DFT results

We ran GFN1-xTB (tight binding) on monoclinic InGa2N3 (space group Cm, No. 8) ((001)-plane biaxial strain: -1.5%) and found that its energy relative to the unstrained cell is 3.604 meV/atom and its mean in-plane stress, positive in tension is -2.789 GPa.

When trigonal ZnSiN2 (space group P3m1, No. 156) ((0001) in-plane biaxial strain of +2.4%, no out-of-plane cell relaxation) is calculated with AM05, the energy relative to the unstrained cell is 14.41 meV/atom and the mean in-plane stress, positive in tension is 9.530 GPa.

When tetragonal ordered Zr0.75Hf0.25O2 (space group P-4m2, No. 115) ((001)-plane biaxial strain: +2.25%) is calculated with MACE-MPA-0 (machine-learned potential), the energy relative to the unstrained cell is 18.49 meV/atom and the mean in-plane stress, positive in tension is 11.01 GPa.

We ran PBE+D3(BJ) on Si2GeO6 (space group C222) (-1% biaxial strain in the (010) plane) and found that its energy relative to the unstrained cell is 1.549 meV/atom and its mean in-plane stress, positive in tension is -1.683 GPa.